Computed values

The reaction Si-H* + GaEt3 → Si-Et* + GaHEt2 (ligand's swap with surface hydrogen) on Si(100)-2×1 fully terminated by H–Si–Si–H dimers (computational cell spanning 1.18 nm^2) was studied in r2SCAN+rVV10, where its TS bond length of the new Si-C bond equals 2.51 Å, its TS bond length of the new Ga-H bond equals 1.68 Å, its saddle-point distance R(Si···H) of the bond broken in the reaction equals 1.69 Å and its saddle-point distance R(Ga···C) of the bond broken in the reaction equals 2.15 Å.